DFT results

Compound, Space group, System, Method, Result
rhombohedral barium osmium fluoride BaOsF6, R-3, "(11-20) facet, slab thickness = 11.2 Å", HSE06, EA 4.78 eV
GaAl2PSb2, Cm, "Te substituting for P, 1 in 6", r²SCAN, lattice parameter a 13.94 angstrom; b lattice parameter 4.248 angstrom; c 5.936 angstrom; mean dopant–neighbour distance over the 4 closest atoms 2.722 angstrom; atomic volume change ΔΩ/Ω0 2.120 %